Calculations on Cr2Cu3Sb4 in P63/mmc with r2SCAN yield a main component Vzz of the EFG tensor at Cu of 2.48 ×10²¹ V/m², an electric field gradient asymmetry η at the copper nucleus of 0.73, a magnitude of CQ(Cu) of 13.2 MHz and a highest ν_NQR(Cu) of 7.17 MHz.